First-principles data

1. Ni2 P4 Sr1 (Fddd): r2SCAN net magnetization 0.0 Bohr magnetons per atom
2. Co1 Fe3 Mn2 O8 (P-1): r2SCAN ΔH_f -1.8 eV/atom
3. copper hydroxyfluoride (P21/c): a study of an altermagnet's splitting in HSE06 (with r2SCAN's k-mesh correction) (remark: from a coarse k-mesh) mean altermagnetic spin-splitting energy calculated with the HSE06 hybrid functional 0.069 eV
4. Ga1 Gd1 Ni1 (P-62m): r2SCAN net magnetization 2.5 Bohr magnetons per atom